Calculated properties

Within r2SCAN+rVV10//rev-vdW-DF2, the reaction of adsorbed H2 with adsorbed Br to give adsorbed HBr and adsorbed H on Mo(321) pre-covered with 7.2 Br atoms per nm² (simulation cell of 1.11 nm² in the surface plane) (remark: the same calculation in rev-vdW-DF2 missed its lab check on clean surfaces' barriers; the barrier may be too high, as the path starts above the reactants' lowest state; the layer rearranges into a higher form than its reference, and a lower one may exist; only an estimate, as no saddle converged) is found to have an activation barrier from the separately adsorbed reactants of 2.80 eV and a reverse activation barrier from the separately adsorbed products of 1.95 eV.
the reaction H2* + O* → OH* + H* on Ru(10-15) precovered with 8.9 O per nm² (1.35 nm² cell) was studied in rev-vdW-DF2 (remark: this method missed its lab check on clean surfaces' barriers; the layer rearranges into a higher form than its reference, and a lower one may exist; the search may have missed a lower arrangement of the layer), where its activation barrier from the separately adsorbed reactants equals 0.46 eV.